Formula, Symmetry, Method, Result
Ba6MoWO12, R-3, r2SCAN, crystal density 5.830 g cm⁻³; mean distance to the closest neighbouring atom 2.152 angstrom; lattice parameter a 10.30 angstrom; unit-cell edge length c 12.04 angstrom; Mo–neighbour distance averaged over the 6 closest atoms 1.948 angstrom; W–neighbour distance averaged over the 6 closest atoms 1.944 angstrom
trigonal Pt4Ag2Se3S3, P3m1, r2SCAN, crystal density 9.310 g cm⁻³; mean distance to the closest neighbouring atom 2.457 angstrom; lattice parameter a 7.257 angstrom; unit-cell edge length c 5.198 angstrom; Se–neighbour distance averaged over the 3 closest atoms 2.468 angstrom; S–neighbour distance averaged over the 3 closest atoms 2.383 angstrom
orthorhombic K4Ag2Au2Se3S, Imm2, r2SCAN, crystal density 5.370 g cm⁻³; mean distance to the closest neighbouring atom 2.826 angstrom; lattice parameter a 4.481 angstrom; unit-cell edge length b 18.57 angstrom; unit-cell edge length c 7.692 angstrom; S–neighbour distance averaged over the 3 closest atoms 2.518 angstrom
Mn2CoRh5Al8, I4/mmm, PBEsol, crystal density 7.332 g cm⁻³; mean distance to the closest neighbouring atom 2.538 angstrom; lattice parameter a 4.140 angstrom; unit-cell edge length c 23.76 angstrom; Co–neighbour distance averaged over the 8 closest atoms 2.526 angstrom; Rh–neighbour distance averaged over the 8 closest atoms 2.556 angstrom